Computed values

- perovskite YVO₃ (Pnma): the filling of voids (a learned potential's choice of filling) inserted Li per f.u. 1